α-cristobalite SiO2(101) with 4.9 Si-H per nm², aniline adsorbed, 1.63 nm² cell, gas at 10 Pa
functional: transition-state theory on HSE06-D3(BJ)//r2SCAN+rVV10
remark: not checked against measurements
log10 of the equilibrium fractional coverage by the intact molecule, ignoring reactions (250 °C): -8.0